- PdSe2 (space group Pa-3), (100) surface, 6.2 Å film: r²SCAN ionization energy 5.32 eV
- InGaAl2N4 (space group I-4, tetragonal), (100) facet, 4.6 Å thick: GGA-PBE ionization energy 4.63 eV
- Mg4I5Br3 (space group Cm, monoclinic), 2D sheet, number of layers: 2: PBE+D3(BJ) ionization energy 6.38 eV
- GaAl5P2As4 (space group Cm, monoclinic), (010) facet, 12.0 Å thick: RPBE ionization energy 5.14 eV
- Sc2InN3 (space group P-3m1, trigonal), (10-10) facet, 14.0 Å thick: HSE ionization energy 4.01 eV
- CdI2-type SnSe2, 2D sheet, number of layers: 4: HSE06@PBE ionization energy 6.41 eV
- rock-salt PbSe (space group Fm-3m, cubic), (001) facet, 12.3 Å thick: WC ionization energy 4.43 eV
- MoSeTe (space group Pnma, orthorhombic), 2D sheet, number of layers: 3: r2SCAN+D3(BJ) ionization energy 5.02 eV
- CaGa2P2 (space group P63/mmc), (11-20) surface, 3.9 Å film: GGA-PBE ionization energy 3.83 eV
- Bi2InSbS2Te4 (space group Pm), sheet, 1 layer: HSE06@PBE (remark: doubtful) ionization energy 5.41 eV
- ZnWO4 (space group P2/c, monoclinic), (001) facet, 10.0 Å thick: GGA-PBEsol ionization energy 7.80 eV
- SnSi2CGe2 (space group Cm), (010) surface, 7.4 Å film: LDA ionization energy 4.71 eV
- GaAlAs2 (space group P3m1, trigonal), (11-20) facet, 8.1 Å thick: HSE06@PBE ionization energy 5.71 eV
- GeP, 2D sheet: HSE06@PBE ionization energy 6.05 eV
- HfO2, (101)-oriented film, around 9 angstroms thick, outermost oxygen swapped out for sulfur: GGA-PBEsol ionization energy 7.01 eV
- GeTe, 2D sheet: LDA ionization energy 4.58 eV
- antifluorite Mg2Sn (space group Fm-3m), (111) surface, 3.9 Å film: GGA-PBEsol ionization energy 3.71 eV
- 2H-WTe2, 2D sheet, number of layers: 4: GGA-PBE ionization energy 3.91 eV
- ScInO3 (space group C2/m, monoclinic), (100) facet, 11.5 Å thick: LDA ionization energy 7.05 eV
- cubic BN, (110) facet, 14.0 Å thick: GGA-PBEsol ionization energy 6.74 eV
- CdZn2Se3 (space group P3m1, trigonal), (11-20) facet, 8.1 Å thick: LDA ionization energy 5.85 eV
- Ga2Al2SbAs3 (space group R3m, rhombohedral), (11-20) facet, 4.1 Å thick: LDA ionization energy 5.40 eV
- gallite (CuGaS2), (110) facet, 5.7 Å thick: GGA-PBE ionization energy 5.51 eV
- WMoO4Br4 (space group Pm, monoclinic), 2D sheet, 1 layer thick: rev-vdW-DF2 ionization energy 6.98 eV
- Li2GeO3 (space group Cmc2_1, orthorhombic), (100) facet, 9.7 Å thick: GGA-PBE ionization energy 6.23 eV
- CuGaPCl (space group R3m, rhombohedral), (11-20) facet, 7.7 Å thick: HSE ionization energy 6.19 eV
- SnO, 2D sheet: PBE+D3(BJ) ionization energy 5.45 eV
- HfZrO4 (space group Pc), (010) surface, 15.1 Å film: GGA-PBE ionization energy 7.06 eV
- W2MoS3Se3, point defect I_Se (site 3 of 3) in a sheet, doped with 11.1% iodine: PBE0@PBE (remark: doubtful) ionization energy 4.69 eV
- HP3-SiS2, (110) facet, 12.0 Å thick: PBEsol+D3(BJ) ionization energy 6.77 eV
- ScAl2P3 (space group P-6m2, hexagonal), (11-20) facet, 3.6 Å thick: GGA-PBE ionization energy 5.11 eV
- rock-salt AgCl (space group Fm-3m, cubic), (001) facet, 14.0 Å thick: r²SCAN ionization energy 5.71 eV [observed: AgCl (Fm-3m): ionisation energy 6 eV (photoemission threshold)]